DFT results

Task: estimate the Boltzmann equation in r2SCAN result for chalcopyrite GaAlAs2 in I-42d (temperature: 300).
Answer: mean lattice thermal conductivity in r2SCAN at 300 K 40.4 W/(m K), lattice thermal conductivity in its worst direction at 300 K by the Boltzmann equation in r2SCAN 40.24 W/(m K), ratio of the best direction's lattice thermal conductivity to the worst's at 300 K by the Boltzmann equation in r2SCAN 1.00, mean width of the phonons, as a share of their frequency, at 300 K by the Boltzmann equation in r2SCAN 0.30 % and share of the lattice thermal conductivity that is tunnelling between modes at 300 K by the Boltzmann equation in r2SCAN 1.00 %
When Al0.5Ga0.5As (alloy, F-43m) is measured, the thermal conductivity is 11 W/(m K) (alloy).

Q: What does Meep, on r2SCAN give for gamma-MgAgSb?
A: The wire-grid extinction ratio at 365 nm is 39.1 dB and the wire-grid transmittance at 365 nm is 67 %.

Q: What does DFT-r2SCAN give for TiTaN2 in P4/mmm?
A: The net magnetic moment is 0.00 μB/atom.

Task: estimate the DFT-HSE06 result for Be2Al3BS8 in P-4.
Answer: formation energy -1.05 eV/atom

Task: estimate the r2SCAN, for the best-conducting or the mean polarisation result for YSe2 in P4/nmm (remark: above a zero of ε1 at 2.33 eV that is too damped to count).
Answer: energy of the lowest plasmon for the best-conducting or the mean polarisation 18.12 eV

Task: estimate the DFT-r2SCAN result for Na3TaNb2O6 in P63/mmc.
Answer: formation energy -2.46 eV/atom

Task: estimate the DFT-HSE06 result for NbTeCl3OF4 in Cm.
Answer: theoretical band gap 4.93 eV

Q: What does Boltzmann equation in PET-OMat, on a structure that the potential relaxed and DFT didn't give for Cs2Ni2(SeO4)3 in P2_13 (temperature: 300) (remark: without scattering by spins)?
A: The lattice thermal conductivity along b at 300 K by the Boltzmann equation in a learned potential is 0.77 W/(m K) and the lattice thermal conductivity along c at 300 K by the Boltzmann equation in a learned potential is 0.77 W/(m K).

Task: estimate the DFT-r2SCAN result for CsRbHfO3 in P2_1/m.
Answer: shear modulus 21 GPa and Young's modulus 56 GPa

Q: What does DFT-r2SCAN give for ThAsH in P-6m2?
A: The bulk modulus is 108 GPa.

Q: What does DFT-r2SCAN give for BeP2 in I4_1/amd?
A: The density is 2.51 g/cm³, the cohesive energy is 3.86 eV/atom and the states at Fermi level is 0.009 per eV per atom.
Experimentally, BeP2 (phase not stated) has a density of 2.49 g/cm³.

Task: estimate the DFT-PBEsol result for ZnAlBO4 in Pnma.
Answer: change of the mean refractive index with pressure -1.08 10⁻³ per GPa, largest stress-optic coefficient 3.14 per TPa, largest acousto-optic figure of merit for longitudinal sound 0.54 10⁻¹⁵ s³/kg and largest Brillouin figure n⁷p²/ρv 6.7 10⁻⁹ m² s/kg

Task: estimate the r2SCAN+rVV10 result for NiAs-type ScTe in P6_3/mmc.
Answer: volume 25.3 Å³/atom

Task: estimate the DFT-r2SCAN result for BiV2SbO8 in C2.
Answer: formation energy -2.07 eV/atom

Task: estimate the DFT-r2SCAN result for Ti4Nb3Al in Im-3m.
Answer: formation energy -0.07 eV/atom

Task: estimate the phonons alone in r2SCAN, at 300 K result for YSc2Ti3B12 in P6mm.
Answer: mean free path of electrons at 300 K in r2SCAN, with any correction for spin-orbit coupling 13.3 nm and phonon-limited resistivity at 300 K in r2SCAN, with any correction for spin-orbit coupling 11.87 μΩ cm